First-principles data

Engel's salt (KMgH9C2O10), neutral Vac_H center (site 1 of 5), 46-atom cell by r2SCAN → total spin moment per cell 1 μ_B, max. atomic spin moment ms 0.278 μ_B
magnesium orthovanadate in No. 64, Ti_V center, 1 in 4 by BEEF-vdW → computed widest DOS gap near the Fermi level EF 2.970 eV, computed energy gap between occupied and unoccupied states 0.000 eV [experimental value: undoped Mg3V2O8 (Cmce): optical gap = 3.85 eV (fundamental absorption boundary, optical absorption)]
Nb5C2 in No. 15, (110) surface plane, 10.0 Å film by PBEsol → work function 3.98 eV
CsMnBiCl6 in No. 149 by PBEsol (remark: doubtful) → direction-averaged hole mass mh (harmonic mean) 4.401 mₑ
Co3NiAs3S5 in R3, Cu substituting for Co, 1 in 6 by LDA (remark: doubtful: it includes the strain energy of another functional's geometry) → substitution energy E_sub 1.49 eV
Ca2PdAu3In2 in P3m1, neutral Au vacancy (next to 1 Au, 4 Ca, 3 In and 3 Pd), 32-atom cell, from the pure elements by SevenNet-0 (machine-learned potential) → ΔEf 0.97 eV
Ag5Sn2 in No. 2, Au_Ag center (next to 8 Ag and 4 Sn), 1 in 20 by GAM → DOS within ~0.4 eV of EF 0.304 states/eV per atom
B4AlSb2PAs2 in No. 44 by r2SCAN → mean Sb–neighbor distance (2 nearest neighbors) 2.258 Å